First-principles data

K3PS4 [I-43m] was studied in SOGGA11-X, where its calculated band gap equals 5.83 eV.
Within GGA-PBEsol, Cs3Li3P2 [R-3m] (keeping the Cs3Li3As2 lattice) is found to have a calculated band gap of 1.13 eV.
Within HSE, YLuF2Cl4 [C2] is found to have a calculated band gap of 6.27 eV.
Within HSE, MgTaIr2 [I4/mmm] is found to have a calculated band gap of 0.00 eV.
Experiment gives AuCu3 (Fm-3m) a band gap of 0 eV (a metal, no gap). Within GGA-PBEsol, AuCu3 [Pmmm] is found to have a calculated band gap of 0.00 eV.
Zn3Al2S5Se [R3] (-1% biaxial strain parallel to (0001)) was studied in HSE, where its calculated band gap equals 3.53 eV.
LuAsO4 (lutetium orthoarsenate) [P4/nbm] was studied in AM05, where its calculated band gap equals 3.03 eV.
Within HSE, CaMg5Se6 [C2/m] (2 GPa) is found to have a calculated band gap of 3.09 eV.
Within HISS, CuGa2AsS2 [I-4m2] is found to have a calculated band gap of 1.63 eV.
3R-moly disulfide [R3m] (uniaxial strain ε = -2% along [1-100]) was studied in LDA+SOC, where its calculated band gap equals 0.71 eV.
Within GGA-PBEsol, RbLiSe [P4/nmm] is found to have a calculated band gap of 2.38 eV.
Mg2Sn2SSe3 [Pmm2] was studied in HISS, where its calculated band gap equals 1.20 eV.